DFT results

A Ga atom (neighbours O at 1.81, 1.83 and 1.89 Å; nearest metal In at 2.97 Å; 1.86 Å from the defect) with the most spin in its sphere at an O vacancy (charge +1; the missing O was bonded to 3 In and 1 Ga; nearest metals Ga at 1.9 Å, In at 2.1 Å, In at 2.4 Å, In at 2.5 Å and In at 3.7 Å) in a-In-Ga-O (cation ratio In:Ga = 3:1) was studied in r2SCAN (remark: not checked against measurements; a learned potential made the glass; this method's Ga and In couplings were 30 to 70% too small in two measured radicals; the isotropic part lacks core polarization; this form is never the stable one in HSE06), where its isotropic ⁶⁹Ga hyperfine coupling equals 991 MHz, its principal ⁶⁹Ga hyperfine value (smallest in size) equals 938 MHz, its principal ⁶⁹Ga hyperfine value (middle in size) equals 942 MHz and its principal ⁶⁹Ga hyperfine value (largest in size) equals 1094 MHz.